Calculated properties

Crystal; Case; Method; Remark; net growth per cycle (GPC) of Al at 400 °C [atoms/nm²]
thermal ALD of CuAl2 on Al-terminated θ-CuAl2(001) from Cu(P(CH3)3)(acac), then AlI3, then H2; doses: 10 Pa for 2 s then 100 Pa for 10 s then 100 Pa for 10 s, with 5 s purges, acac: acetylacetonate; a mean-field microkinetic model on rev-vdW-DF2 (worse than guessing on published processes); "this model missed its lab check; the precursor already loosens a ligand as it lands; the model has no sink for the precursor's carbon, so any that stays limits growth; saturation is unsure, as dense layers rebuild the surface; no growth of CuAl2; that may be false, as this functional puts deposition too far uphill"; -0.0053